Computed values

* Re in P6_3/mmc, no. 194, solute Au atoms: RPBE on r²SCAN geometries (remark: the same calculation in r2SCAN missed its lab check on differences between solutes) activation energy for vacancy-mediated diffusion at equilibrium, referenced to the most stable site 4.64 eV
* Au in Fm-3m, no. 225, solute W atoms: optB86b-vdW on r²SCAN geometries (remark: the same calculation in r2SCAN missed its lab check on differences between solutes) activation energy for vacancy-mediated diffusion at equilibrium, referenced to the most stable site 2.27 eV
* Zr in P6_3/mmc, no. 194, solute Cd atoms: PBEsol on r²SCAN geometries (remark: the same calculation in r2SCAN missed its lab check on differences between solutes) activation energy for vacancy-mediated diffusion at equilibrium, referenced to the most stable site 2.90 eV
* W in Pm-3n, no. 223, solute Ta atoms: PBEsol on r²SCAN geometries (remark: the same calculation in r2SCAN missed its lab check on differences between solutes) activation energy for vacancy-mediated diffusion at equilibrium, referenced to the most stable site 6.69 eV
* Ag in Fm-3m, no. 225, solute Ni atoms: optB86b-vdW on r²SCAN geometries (remark: the same calculation in r2SCAN missed its lab check on differences between solutes) activation energy for vacancy-mediated diffusion at equilibrium, referenced to the most stable site 1.91 eV